Computed values

[DFT-r2SCAN] BaSe2S (P-421m): lowest optical phonon frequency at Γ (imaginary shown as negative) = 63.22 cm⁻¹
[PET-OMat-S (machine-learned potential)] Zr4Sc (I4/m, tetragonal): elastic stiffness constant C44 = 36.16 GPa, Poisson's ratio (Hill) = 0.326, polycrystalline P-wave velocity = 4.437 km/s, transverse elastic wave velocity in the polycrystal = 2.254 km/s, Debye temperature Θ_D from the average sound velocity = 263.7 K